compound	space group	case	theory	result
Hf2Ni3Pd3	P3m1	(0001) surface, slab: large	the study of adsorption in BEEF-vdW (on RPBE's structures)	Bayesian error estimate σ for the adsorption energy of carbon (BEEF-vdW) 0.47 eV; Bayesian error estimate σ for the adsorption energy of oxygen (BEEF-vdW) 0.17 eV; σ_BEEF-vdW(ΔE_ads(C) − ΔE_ads(O)) 0.56 eV
L12 HfPt3	Pm-3m, cubic	(1 1 1) surface plane, slab: large	the study of adsorption in BEEF-vdW (on RPBE's structures)	Bayesian error estimate σ for the adsorption energy of carbon (BEEF-vdW) 0.50 eV; Bayesian error estimate σ for the adsorption energy of oxygen (BEEF-vdW) 0.16 eV; σ_BEEF-vdW(ΔE_ads(C) − ΔE_ads(O)) 0.55 eV
NiRhSb2	Pnnm, orthorhombic	(0 1 0) surface plane, slab: large	the study of adsorption in BEEF-vdW (on RPBE's structures)	Bayesian error estimate σ for the adsorption energy of carbon (BEEF-vdW) 0.23 eV; BEEF-vdW uncertainty in the adsorption energy of CH3 0.08 eV; Bayesian error estimate (BEEF-vdW) for the difference in carbon and CH3 adsorption energies 0.23 eV
Ni6Rh3Sb7Te5	P31m	(0001) surface, slab: large	the study of adsorption in BEEF-vdW (on RPBE's structures)	Bayesian error estimate σ for the adsorption energy of carbon (BEEF-vdW) 0.25 eV; BEEF-vdW uncertainty in the adsorption energy of CH3 0.19 eV; Bayesian error estimate (BEEF-vdW) for the difference in carbon and CH3 adsorption energies 0.38 eV